Crystal, System, Theory, Remark, C_Q(¹¹⁵In) [MHz], Quadrupolar asymmetry parameter ηQ
amorphous InGaZnO4, "In atom (bonded to 5 O; 3.75 Å from the defect) at an O vacancy (charge 0; the missing O was bonded to 2 In and 1 Ga; nearest metals Ga at 1.7 Å, In at 1.9 Å, In at 2.7 Å, In at 3.5 Å and In at 3.6 Å)", r2SCAN meta-GGA, "such values missed their lab check, which had only other elements; a learned potential made the glass", -171, 0.35